DFT results

Q: What does rev-vdW-DF2//r2SCAN+rVV10 give for the reaction O-H* + Mo(MeCp)(CO)2(NO) → O-Mo(CO)2(NO)* + MeCpH (Mo(MeCp)(CO)2(NO) = dicarbonyl(methylcyclopentadienyl)(nitrosyl)molybdenum) at a full inhibitor layer of acetylacetone (enol) (bound by Hacac + OH* → C5H7O2* + H2O; 3.6 per nm²) on amorphous Al2O3 surface with an OH density of 7.2 nm⁻² (lateral cell area: 1.11 nm²) (remark: not checked against measurements; a surface atom is drawn up, over an unknown barrier; an unconfirmed saddle; one patch of a glass that a learned potential made; the slab has a lower form)?
A: The transition-state energy (relative to the separated reactants) is 2.31 eV, the activation barrier (from the adsorbed state) is 2.85 eV and the shift of the transition-state energy by the inhibitor (inhibited less uninhibited surface, each at its best site) is 2.01 eV.

Q: What does optB88-vdW//r2SCAN+rVV10 give for the reaction O-H* + MoO2Cl2 → O-MoO2Cl* + HCl at a full inhibitor layer of (dimethylamino)trimethylsilane (bound by SiMe3(NMe2) + H* → SiC3H9* + C2H7N; 2.5 per nm²) on OH-terminated α-cristobalite SiO2(101) (single silanols, 4.9 OH/nm²) (lateral cell area: 1.63 nm²) (remark: not checked against measurements)?
A: The transition-state energy (relative to the separated reactants) is 0.55 eV, the activation barrier (from the adsorbed state) is 1.03 eV, the reaction energy (from the separated reactants to the adsorbed products) is 0.03 eV and the reaction energy (from the separated reactants to the separated products) is 0.02 eV.

Q: What does optB88-vdW//r2SCAN+rVV10 give for the reaction [C4H9S]* + Hf(MeCp)2Me(OMe) → Me* + [C4H9S]Hf(MeCp)2(OMe) (Hf(MeCp)2Me(OMe) = methoxo(methyl)bis(methylcyclopentadienyl)hafnium) at a full inhibitor layer of butanethiol (bound by BuSH + OH* → C4H9S* + H2O; 3.3 per nm²), less one molecule per cell, on amorphous HfO2 with 6.7 OH per nm² (1.19 nm² cell) (remark: not checked against measurements; one patch of a glass that a learned potential made)?
A: The transition-state energy (relative to the separated reactants) is 0.29 eV, the activation barrier (from the adsorbed state) is 1.49 eV, the reaction energy (from the separated reactants to the adsorbed products) is 0.22 eV and the reaction energy (from the separated reactants to the separated products) is 1.58 eV.

Q: What does ωB97M-V//r2SCAN+rVV10 give for the reaction N-H* + HfCp(NMe2)3 → N-Hf(C5H5)(NMe2)2* + HNMe2 (HfCp(NMe2)3 = (cyclopentadienyl)tris(dimethylamido)hafnium) at a full inhibitor layer of butyltrihydroxysilane (bound by Si(nBu)(OH)3 + NH2* → SiC4H11O3* + NH3; 3.4 per nm²) on amorphous Si3N4 surface with 4.3 NH2 nm⁻² and 4.3 NH nm⁻² (lateral cell area: 1.16 nm²) (remark: not checked against measurements; from a constrained structure, not a true saddle; its edge-sharing tetrahedra may be unusually reactive; one patch of a glass that a learned potential made; the slab has a lower form)?
A: The transition-state energy (relative to the separated reactants) is 5.95 eV, the activation barrier (from the adsorbed state) is 6.85 eV and the shift of the transition-state energy by the inhibitor (inhibited less uninhibited surface, each at its best site) is 6.49 eV.

Task: estimate the rev-vdW-DF2//r2SCAN+rVV10 result for the reaction [C2H5S]* + Hf(NMe2)4 → NMe2* + [C2H5S]Hf(NMe2)3 (Hf(NMe2)4 = tetrakis(dimethylamido)hafnium) at a full inhibitor layer of ethanethiol (bound by EtSH → C2H5S* + ½ H2; 6.1 per nm²), less one molecule per cell, on clean (110) facet of W (lateral cell area: 1.48 nm²) (remark: not checked against measurements; from a constrained structure, not a true saddle).
Answer: transition-state energy (relative to the separated reactants) 1.54 eV and activation barrier (from the adsorbed state) 2.01 eV

Task: estimate the rev-vdW-DF2 on r2SCAN+rVV10 geometries result for the reaction Si-Si + H2O → Si-OH + H-Si of one molecule with one Si-Si bond in hydrogenated a-Si containing 10 atomic percent hydrogen (represented by H12Si108) (at a 2.35 Å bond chosen as representative, where the Si under attack is bound to 4 Si and the departing Si to 4 Si, the latter's back bonds at 98°, 100° and 102° to the bond) (remark: barely checked against measurements; a learned potential made the glass; other bonds change too; some cells of the glass have a lower form; probably about 0.2 eV too low, to judge by coupled cluster on molecules; the highest of 3 saddles).
Answer: transition-state energy (relative to the free gas and the empty glass) 1.87 eV

Task: estimate the rev-vdW-DF2//r2SCAN+rVV10 result for the reaction Zr(NMe2)4 → Zr(NMe2)3* + NMe2* (Zr(NMe2)4 = tetrakis(dimethylamido)zirconium) at a full inhibitor layer of acetylacetone (enol) (bound by Hacac → C5H7O2* + ½ H2; 2.7 per nm²) on clean (111) facet of Cu (lateral cell area: 1.48 nm²) (remark: not checked against measurements; a higher saddle may lie on the way; from a constrained structure, not a true saddle; the inhibitors move aside, over an unknown barrier).
Answer: transition-state energy (relative to the separated reactants) 0.45 eV, activation barrier (from the adsorbed state) 1.06 eV and shift of the transition-state energy by the inhibitor (inhibited less uninhibited surface, each at its best site) 1.31 eV

Q: What does optB88-vdW//r2SCAN+rVV10 give for the reaction Ru(tmm)(CO)3 → Ru(tmm)(CO)2* + CO* (Ru(tmm)(CO)3 = tricarbonyl(trimethylenemethane)ruthenium) at a full inhibitor layer of butylphosphonic acid (bound by BuPO3H2 → PC4H10O3* + ½ H2; 5.9 per nm²), less one molecule per cell, on clean (110) facet of Mo (lateral cell area: 1.54 nm²) (remark: not checked against measurements; a structure isn't fully relaxed; from a constrained structure, not a true saddle; the inhibitors move aside, over an unknown barrier; the reference layer relaxed to a lower form)?
A: The transition-state energy (relative to the separated reactants) is 6.63 eV, the activation barrier (from the adsorbed state) is 7.18 eV and the shift of the transition-state energy by the inhibitor (inhibited less uninhibited surface, each at its best site) is 11.13 eV.